| Compound | Space group | Functional | Result |
|---|---|---|---|
| Y3AlN | Pm-3m | r2SCAN | free-carrier plasma frequency 3.21 eV; Fermi-surface rms average of v_F 4.64 ×10⁵ m/s; λ × ρ_0 22.4 ×10⁻¹⁶ Ω m² |
| Sr2NiAuIn4 | Amm2 | r2SCAN | free-carrier plasma frequency 4.18 eV; Fermi-surface rms average of v_F 6.25 ×10⁵ m/s; λ × ρ_0 18.7 ×10⁻¹⁶ Ω m²; min. plasma freq. 3.58 eV; largest principal plasma frequency 4.54 eV; ρ × λ (best axis) 16.7 ×10⁻¹⁶ Ω m² |
| LaPdGe2 | Cmcm | r2SCAN | free-carrier plasma frequency 4.21 eV; Fermi-surface rms average of v_F 6.62 ×10⁵ m/s; λ × ρ_0 19.0 ×10⁻¹⁶ Ω m²; min. plasma freq. 2.77 eV; largest principal plasma frequency 4.87 eV; ρ × λ (best axis) 14.8 ×10⁻¹⁶ Ω m² |
| Mg5PtAu6 | Immm | r2SCAN | free-carrier plasma frequency 6.22 eV; Fermi-surface rms average of v_F 9.65 ×10⁵ m/s; λ × ρ_0 12.8 ×10⁻¹⁶ Ω m²; min. plasma freq. 5.79 eV; largest principal plasma frequency 6.65 eV; ρ × λ (best axis) 11.8 ×10⁻¹⁶ Ω m² |
| ScMg2Pt | Cmcm | r2SCAN | free-carrier plasma frequency 3.91 eV; Fermi-surface rms average of v_F 4.86 ×10⁵ m/s; λ × ρ_0 16.5 ×10⁻¹⁶ Ω m²; min. plasma freq. 3.15 eV; largest principal plasma frequency 4.42 eV; ρ × λ (best axis) 12.8 ×10⁻¹⁶ Ω m² |
| Ba2PdPt3Zn4 | P-4m2 | r2SCAN | free-carrier plasma frequency 3.32 eV; Fermi-surface rms average of v_F 5.86 ×10⁵ m/s; λ × ρ_0 28.9 ×10⁻¹⁶ Ω m²; min. plasma freq. 2.26 eV; largest principal plasma frequency 3.74 eV; ρ × λ (best axis) 23.5 ×10⁻¹⁶ Ω m² |
| HfMnZn11 | C2/m | r2SCAN | free-carrier plasma frequency 3.07 eV; Fermi-surface rms average of v_F 4.73 ×10⁵ m/s; λ × ρ_0 26.5 ×10⁻¹⁶ Ω m²; min. plasma freq. 2.36 eV; largest principal plasma frequency 3.92 eV; ρ × λ (best axis) 17.4 ×10⁻¹⁶ Ω m² |
| Sc4MgAu5 | P4/mmm | r2SCAN | free-carrier plasma frequency 5.22 eV; Fermi-surface rms average of v_F 5.98 ×10⁵ m/s; λ × ρ_0 11.6 ×10⁻¹⁶ Ω m²; min. plasma freq. 4.82 eV; largest principal plasma frequency 5.41 eV; ρ × λ (best axis) 10.6 ×10⁻¹⁶ Ω m² |
| CaCo4Sn6 | I-42m | r2SCAN | free-carrier plasma frequency 2.52 eV; Fermi-surface rms average of v_F 3.30 ×10⁵ m/s; λ × ρ_0 28.3 ×10⁻¹⁶ Ω m²; min. plasma freq. 1.98 eV; largest principal plasma frequency 2.74 eV; ρ × λ (best axis) 24.4 ×10⁻¹⁶ Ω m² |
| NiRh4Ga5 | P4/mmm | r2SCAN | free-carrier plasma frequency 4.47 eV; Fermi-surface rms average of v_F 4.91 ×10⁵ m/s; λ × ρ_0 15.5 ×10⁻¹⁶ Ω m²; min. plasma freq. 3.61 eV; largest principal plasma frequency 4.85 eV; ρ × λ (best axis) 13.3 ×10⁻¹⁶ Ω m² |
| Ba2Pt6InGa | R-3m | r2SCAN | free-carrier plasma frequency 2.40 eV; Fermi-surface rms average of v_F 5.11 ×10⁵ m/s; λ × ρ_0 46.1 ×10⁻¹⁶ Ω m²; min. plasma freq. 1.19 eV; largest principal plasma frequency 2.81 eV; ρ × λ (best axis) 34.4 ×10⁻¹⁶ Ω m² |
| Sc2CuZn16 | R3m | r2SCAN | free-carrier plasma frequency 3.87 eV; Fermi-surface rms average of v_F 5.49 ×10⁵ m/s; λ × ρ_0 19.7 ×10⁻¹⁶ Ω m²; min. plasma freq. 3.83 eV; largest principal plasma frequency 3.89 eV; ρ × λ (best axis) 19.2 ×10⁻¹⁶ Ω m² |
| Y2AuS | Cmcm | r2SCAN | free-carrier plasma frequency 3.54 eV; Fermi-surface rms average of v_F 4.81 ×10⁵ m/s; λ × ρ_0 20.3 ×10⁻¹⁶ Ω m²; min. plasma freq. 1.91 eV; largest principal plasma frequency 4.22 eV; ρ × λ (best axis) 14.4 ×10⁻¹⁶ Ω m² |
| MgZrRhGa | F-43m | r2SCAN | free-carrier plasma frequency 3.77 eV; Fermi-surface rms average of v_F 4.07 ×10⁵ m/s; λ × ρ_0 15.2 ×10⁻¹⁶ Ω m² |
| BaVN3 | P2_1/m | r2SCAN | free-carrier plasma frequency 0.57 eV; Fermi-surface rms average of v_F 2.15 ×10⁵ m/s; λ × ρ_0 363 ×10⁻¹⁶ Ω m²; min. plasma freq. 0.22 eV; largest principal plasma frequency 0.80 eV; ρ × λ (best axis) 186 ×10⁻¹⁶ Ω m² |
| Ti2Cu3Al3 | Pmmm | r2SCAN | free-carrier plasma frequency 3.35 eV; Fermi-surface rms average of v_F 3.09 ×10⁵ m/s; λ × ρ_0 14.5 ×10⁻¹⁶ Ω m²; min. plasma freq. 2.78 eV; largest principal plasma frequency 3.64 eV; ρ × λ (best axis) 12.1 ×10⁻¹⁶ Ω m² |
| Pt3Cu3In2 | Pmmm | r2SCAN | free-carrier plasma frequency 5.20 eV; Fermi-surface rms average of v_F 7.91 ×10⁵ m/s; λ × ρ_0 15.5 ×10⁻¹⁶ Ω m²; min. plasma freq. 4.23 eV; largest principal plasma frequency 5.70 eV; ρ × λ (best axis) 14.0 ×10⁻¹⁶ Ω m² |
| LaMnC | P-1 | r2SCAN | free-carrier plasma frequency 0.94 eV; Fermi-surface rms average of v_F 1.58 ×10⁵ m/s; λ × ρ_0 93.7 ×10⁻¹⁶ Ω m²; min. plasma freq. 0.66 eV; largest principal plasma frequency 1.16 eV; ρ × λ (best axis) 65.6 ×10⁻¹⁶ Ω m² |
| Fe21Al2B6 | Fm-3m | r2SCAN | free-carrier plasma frequency 2.96 eV; Fermi-surface rms average of v_F 2.27 ×10⁵ m/s; λ × ρ_0 17.0 ×10⁻¹⁶ Ω m²; degree of spin polarization of the current 72 % |
| Ca4Zr3TaN8 | R-3m | r2SCAN | free-carrier plasma frequency 3.38 eV; Fermi-surface rms average of v_F 6.49 ×10⁵ m/s; λ × ρ_0 28.2 ×10⁻¹⁶ Ω m²; min. plasma freq. 3.32 eV; largest principal plasma frequency 3.42 eV; ρ × λ (best axis) 27.9 ×10⁻¹⁶ Ω m² |
| Ru2MnAl | P4/mmm | r2SCAN | free-carrier plasma frequency 4.00 eV; Fermi-surface rms average of v_F 3.91 ×10⁵ m/s; λ × ρ_0 14.9 ×10⁻¹⁶ Ω m²; min. plasma freq. 2.80 eV; largest principal plasma frequency 4.49 eV; ρ × λ (best axis) 11.8 ×10⁻¹⁶ Ω m² |
| Y2ZrInC | P4/mmm | r2SCAN | free-carrier plasma frequency 2.99 eV; Fermi-surface rms average of v_F 4.25 ×10⁵ m/s; λ × ρ_0 23.8 ×10⁻¹⁶ Ω m²; min. plasma freq. 2.88 eV; largest principal plasma frequency 3.19 eV; ρ × λ (best axis) 21.3 ×10⁻¹⁶ Ω m² |
| Ta5W3 | Cmmm | r2SCAN | free-carrier plasma frequency 6.94 eV; Fermi-surface rms average of v_F 5.90 ×10⁵ m/s; λ × ρ_0 6.63 ×10⁻¹⁶ Ω m²; min. plasma freq. 6.36 eV; largest principal plasma frequency 7.80 eV; ρ × λ (best axis) 5.32 ×10⁻¹⁶ Ω m² |
| Mg3MnAu4 | P4/mmm | r2SCAN | free-carrier plasma frequency 7.46 eV; Fermi-surface rms average of v_F 11.0 ×10⁵ m/s; λ × ρ_0 10.4 ×10⁻¹⁶ Ω m²; min. plasma freq. 7.29 eV; largest principal plasma frequency 7.55 eV; ρ × λ (best axis) 9.96 ×10⁻¹⁶ Ω m² |